Q: What does PBEsol ΔSCF on r²SCAN+rVV10 geometries give for a surface Hf atom (bonded to 6 O, and to O of the adsorbate; 1.0 Å below the adsorbate-free surface's top heavy atom) beside the adsorbed product of the step O-Hf(NMe2)3* + H2O → O-Hf(NMe2)2(OH)* + HNMe2 (earlier: Hf(NMe2)4 binds at O-H and loses NMe2 as HNMe2) on surface-hydroxylated m-HfO2(001) (7.6 OH_br/nm²) (adsorbate coverage of 0.95 per nm²) (remark: its lab check passed, but had no case like this; its calibration, in a metal, may not carry over; the product may have lower forms; less sure for a transition metal in a compound)?
A: The Hf 4f7/2 BE (vs. E_vac of the adsorbate-free surface, one-point calibration to experiment) is 20.93 eV.

Task: estimate the r²SCAN result for a Zn atom (bonded to 4 O; 3.22 Å from the defect) at an O vacancy holding one H (charge +1; as H on metal; the missing O was bonded to 1 In and 3 Zn; nearest metals Zn at 2.0 Å, Zn at 2.2 Å, In at 2.6 Å, Zn at 2.7 Å and Zn at 3.2 Å) in amorphous In-Zn oxide (In:Zn = 1:5) (remark: not checked against measurements; a learned potential made the glass; without the cell's charged background, about 0.2 eV higher per unit of positive charge; with the core hole its sign may differ).
Answer: initial-state Zn 1s binding energy relative to the average for zinc in the defect-free film 0.19 eV and Zn 1s binding energy shift in the initial-state approximation, relative to the same atom without the defect -0.12 eV